Simulation summary

Our DFT code (PBE) run on Ag(100)|NiO|MgO at +1% strain finished: work function = 3.44 eV, ordering energy = 153 meV, film's stress = 4.42 N/m, work of separation = 0.815 J/m²
Our DFT code (PBE) run on NiO/MgO/Pt(100) under 2% tensile strain finished: work function = 4.48 eV, ordering energy = 70.0 meV, film's stress = -2.41 N/m, work of separation = 0.900 J/m²
VASP (PBE+U) run on Ag(100)|NiO|NiO|NiO at +1.3% strain finished: work function = 3.58 eV, ordering energy = 56.9 meV, work of separation = 0.474 J/m²
spin-polarised PBEsol run on −2.5%-strained Os/Co4/Zn2 heterostructure finished: work function = 4.50 eV
VASP (PBE+U) run on Pd(100)|NiO|NiO|MgO at +0.4% strain finished: work function = 3.35 eV, ordering energy = 67.2 meV, work of separation = 0.795 J/m²